DFT results

The reaction AlI2* + F* + SiI4(g) → AlI3* + SiFI3(g) at a top Al atom (originally bonded to 6 F) on 6-fold site of α-AlF3(01-12) (in-plane supercell area: 1.92 nm2) was studied in r2SCAN+rVV10 (remark: not checked against measurements; a state may be metastable), where its reaction energy of the ligand's uptake equals 1.68 eV.